CuPtSe4 (space group C2/m) / r2SCAN+rVV10 / minimum copper–selenium bond distance d_min: 2.40 angstrom / minimum platinum–selenium bond distance d_min: 2.50 angstrom
Mg4Ag5Ga2 (space group P2/m) / r2SCAN / R(450 nm): 78 % / R(550 nm): 78 % / R(633 nm): 76 % / R(650 nm): 75 %
BaSm2PtO5 (space group P4/mbm) / r2SCAN / average Bader charge of Ba: 1.55 e / average Bader charge of Sm: 2.15 e / average Bader charge of Pt: 0.70 e / average Bader charge of O: -1.31 e
Ca2Ni3RhP4 (space group P-4m2) / r2SCAN / minimum nickel–phosphorus bond distance d_min: 2.26 angstrom / minimum rhodium–phosphorus bond distance d_min: 2.38 angstrom / minimum calcium–phosphorus bond distance d_min: 3.00 angstrom
CsBa2Ti2F11 (space group I-4m2) / HSE06 / theoretical band gap: 3.2 eV
Sc2(CN2)3 (space group C2/m) / r2SCAN / electron effective mass along a direction 2° from [001]: 0.34 m_e / electron mass parallel to the b-axis: 2.7 m_e / CB effective mass m_e* at 2° from the a* direction: 18 m_e
HfPd5Al4 (space group P4/mmm) / r2SCAN / enthalpy of formation: -0.8 eV per atom
Y2Ga (space group I4/mcm) / r2SCAN / Im ε_inter at ħω = 3 eV: 7.2 / Im ε_inter at ħω = 5 eV: 8.3
Zn2NiTa2O8 (space group C2/c) / r2SCAN+U shifted to the HSE06 gap / direct-transition absorption onset at α = 1 × 10⁴ cm⁻¹: 5.34 eV / theoretical offset of the absorption onset above the band gap: 0.59 eV / direct-transition absorption onset at α = 10 × 10⁴ cm⁻¹: 5.58 eV / direct-transition absorption coefficient α(589 nm): 0.00 per μm / ideal solar conversion efficiency of a 0.5 micron thick PV cell without phonon-assisted absorption: 0.0 %
Y4CuTeSe2 (space group P2/m) / r2SCAN+rVV10 / (ρλ)_max (worst transport axis): 32.9 ×10⁻¹⁶ Ω m²
Hf2TiInC (space group P4/mmm) / r2SCAN / total magnetic moment per atom: 0.0 Bohr magnetons per atom
Sr2Ni2Sn2N (space group C2/m) / r2SCAN / stiffness matrix element C11: 59.8 GPa / stiffness matrix element C12: 40.6 GPa / stiffness matrix element C13: 31.8 GPa / stiffness matrix element C22: 104 GPa / stiffness matrix element C23: 55.7 GPa / stiffness matrix element C33: 92.4 GPa